Computed values

[r2SCAN] Ti5Al2C3 [R-3m, no. 166]: solar absorption efficiency of a flat surface = 49 %, Q_LSP (−ε′/ε″) at 532 nm = 0.00, reflectivity R(λ = 532 nm) = 45 %, T_vis (daylight, 10 nm thick film) = 27 %
[r²SCAN+rVV10] anti-CdI2-type Ti2O: solar absorption efficiency of a flat surface = 46 %, Q_LSP (−ε′/ε″) at 633 nm = 0.00, reflectivity R(λ = 633 nm) = 53 %, polarised reflectance contrast ΔR at 633 nm = 5 points
[r2SCAN] Y3SnC [Pm-3m, no. 221]: solar absorption efficiency of a flat surface = 56 %, Q_LSP (−ε′/ε″) at 450 nm = 0.00, reflectivity R(λ = 450 nm) = 37 %, polarised reflectance contrast ΔR at 450 nm = 0 points
[r²SCAN+rVV10] Lu5Zn2N5 [I4/mmm]: solar absorption efficiency of a flat surface = 60 %, Q_LSP (−ε′/ε″) at 633 nm = 0.00, reflectivity R(λ = 633 nm) = 26 %, polarised reflectance contrast ΔR at 633 nm = 0 points
[r2SCAN] Lu3Si5 [P-62m]: solar absorption efficiency of a flat surface = 42 %, Q_LSP (−ε′/ε″) at 633 nm = 0.00, reflectivity R(λ = 633 nm) = 55 %, T_vis (daylight, 10 nm thick film) = 16 %
[r²SCAN+rVV10] Y2AsPo5 [Amm2, no. 38]: solar absorption efficiency of a flat surface = 42 %, Q_LSP (−ε′/ε″) at 633 nm = 0.62, reflectivity R(λ = 633 nm) = 59 %
[r²SCAN+rVV10] LuGe3 [Cmcm, no. 63]: solar absorption efficiency of a flat surface = 33 %, Q_LSP (−ε′/ε″) at 633 nm = 0.38, reflectivity R(λ = 633 nm) = 67 %
[r2SCAN] Hf3ZrP4 [P3m1, no. 156]: solar absorption efficiency of a flat surface = 44 %, Q_LSP (−ε′/ε″) at 633 nm = 0.10, reflectivity R(λ = 633 nm) = 54 %, polarised reflectance contrast ΔR at 633 nm = 16 points, intermediate-to-maximum principal plasma frequency ratio = 1